Simulation summary

| crystal | method | remark | thermodynamic threshold energy at 0 K [eV] |
|---|---|---|---|
| dissociative electron capture by gaseous VOBr3 to give VBr3 + O⁻ | PBE0-D3(BJ)//ωB97X-D3(BJ) | not checked against measurements; the double hybrid and the other functionals disagree | 3.89 |